Computed values

[DFT-r2SCAN] CaPdAl in Cmcm: electrical resistivity at 300 K = 15.1 μΩ·cm
[DFT-r2SCAN] Pt4Zn3Al in I4/mmm: electrical resistivity at 300 K = 3.9 μΩ·cm